{"compound": "Al3Hf", "space_group": "I4/mmm, #139", "system": "self-supporting film (orientation (001), thickness 2.88 nm), D0₂₂ structure, 13 atomic layers, Al-terminated on both faces, 300 K, current along [110]", "method": "RPBE on rescaled r2SCAN geometries", "remark": "not checked against measurements", "width-normalized ballistic conductance at ΔEF = -0.2 eV [G₀/nm]": 14.5, "width-normalized ballistic conductance at ΔEF = -0.1 eV [G₀/nm]": 14.9, "width-normalized ballistic conductance at ΔEF = +0.1 eV [G₀/nm]": 14.4, "width-normalized ballistic conductance at ΔEF = +0.2 eV [G₀/nm]": 14.6}
{"compound": "TiSi2", "space_group": "Cmcm", "system": "free-standing 1.14 nm thick (110) film, 20 atomic layers, both faces Si-terminated and cut 0.40 Å above the next Si layer, 300 K, current along [1-10]", "method": "r2SCAN", "remark": "not checked against measurements", "G_ball/W [G₀/nm]": 3.62, "ballistic conductance per unit area [×10¹⁵ S/m²]": 0.247, "(G_bal/A)/(G_bal/A)_bulk": 1.04, "σ/σ_bulk (same constant τ)": 0.667}
{"compound": "platinum dialuminide (PtAl2)", "space_group": "Fm-3m, #225", "system": "self-supporting film (orientation (100), thickness 0.79 nm), 5 atomic layers thick, Al-terminated top and bottom, current in the [011] direction at 300 K", "method": "PBEsol + non-self-consistent spin-orbit coupling on rescaled r2SCAN geometries", "remark": "not checked against measurements", "G_ball/W [G₀/nm]": 6.71, "ballistic conductance per unit area [×10¹⁵ S/m²]": 0.662, "(G_bal/A)/(G_bal/A)_bulk": 0.772, "σ/σ_bulk (same constant τ)": 0.645}
{"compound": "palladium monosilicide (PdSi)", "space_group": "Pnma, #62", "system": "self-supporting film (orientation (010), thickness 0.17 nm), 1 atom thick, at 300 K, current in the [100] direction", "method": "r2SCAN", "remark": "not checked against measurements; as cut, the layer is separate chains rather than a bonded sheet; partly reconstructed from the ideal cut", "width-normalized ballistic conductance at ΔEF = -0.2 eV [G₀/nm]": 2.56, "width-normalized ballistic conductance at ΔEF = -0.1 eV [G₀/nm]": 2.26, "width-normalized ballistic conductance at ΔEF = +0.1 eV [G₀/nm]": 1.30, "width-normalized ballistic conductance at ΔEF = +0.2 eV [G₀/nm]": 1.18}